Computed values

Crystal & Space group & Functional & Remark & Result \\
\hline
NaTaOCl4 & No. 5 & r2SCAN+rVV10 & - & me* at 2° from c 0.56 m_0; electron m* (∥ b) 6.2 m_0; electron mass in a direction 2° away from the perpendicular to the b–c plane 11 m_0 \\
Ti4Sn2N & No. 139 & r²SCAN & - & avg. Bader charge (Ti) 1.22 e; avg. Bader charge (Sn) -1.45 e; avg. Bader charge (N) -1.97 e \\
ZnGa12Al6 & R-3 & r²SCAN & - & average volume of zinc atoms by Bader partitioning 17.1 Å3; average volume of gallium atoms by Bader partitioning 20.9 Å3; average volume of aluminum atoms by Bader partitioning 13.9 Å3 \\
MnV3(PO4)4 & Pm & r2SCAN+U & - & elastic tensor component C46 2.7 GPa \\
CuNbF6 & No. 148 & r2SCAN shifted to the HSE06 gap & - & ordinary index no at 589 nm (E ⊥ c) 3.32; real part of the refractive index for E ∥ c at 589 nm 4.93 \\
CaRhGaGe2 & No. 119 & r²SCAN & - & mass per unit volume 6.52 g/cc \\
Ni9InGe2 & No. 123 & r²SCAN & - & ε2^inter(0.5 eV) 45; ε2^inter(0.75 eV) 74; ε2^inter(1 eV) 78; ε2^inter(1.25 eV) 67; ε2^inter(1.5 eV) 47; ε2^inter(2 eV) 23 \\
DyMoO4F & P21/c & r²SCAN & - & bulk-to-shear modulus ratio 2.27; compressional wave velocity 5.06 km s⁻¹; sound velocity vT (shear mode) 2.66 km s⁻¹; average acoustic velocity 2.98 km s⁻¹; θ_Debye 369 K; theoretical minimum κL 1.0 W/(m K) \\
C3H9SBr & No. 11 & r2SCAN+rVV10 & - & conduction-band effective mass 1.10 m_0 \\
ScFe2GaC & No. 63 & r²SCAN & - & shear modulus G 52.6 GPa; Young's modulus E 140 GPa; ν 0.33; mass per unit volume 6.02 g/cc; B 134 GPa; universal anisotropy factor AU 0.99 \\
LiFeBr4 & No. 82 & HSE & - & calculated VBM–CBM gap 2.99 eV \\
Sc3Pt & No. 62 & r²SCAN & - & formation energy from the elements -0.76 eV/atom \\
HfNi2B2 & No. 139 & r²SCAN & metallic, and in good metals electrons carry most of the heat & Wiedemann–Franz electronic thermal conductivity at 300 K 55 W/(m K); bulk-to-shear modulus ratio 1.61; compressional wave velocity 6.67 km s⁻¹; sound velocity vT (shear mode) 3.89 km s⁻¹; average acoustic velocity 4.31 km s⁻¹; θ_Debye 594 K; theoretical minimum κL 1.7 W/(m K) \\
Cs3SrPb2Cl9 & No. 164 & r2SCAN+rVV10 shifted to the HSE06 gap & - & ordinary index no at 589 nm (E ⊥ c) 1.83; real part of the refractive index for E ∥ c at 589 nm 1.82 \\
Zr2Ir9Zn & No. 123 & r²SCAN & - & average volume of zirconium atoms by Bader partitioning 10.8 Å3; average volume of iridium atoms by Bader partitioning 16.6 Å3; average volume of zinc atoms by Bader partitioning 9.4 Å3 \\
KPuTeCl2 & No. 63 & r2SCAN+rVV10 & - & unsigned on-site spin magnetic moment (Pu, w/ SOC) 4.49 μB; net spin magnetic moment including spin–orbit interaction 4.85 μB per formula unit \\